DFT results

At the DFT-LDA level, InGa3N3Sb [P3m1] shows a cell volume per atom of 16.0 Å³/atom.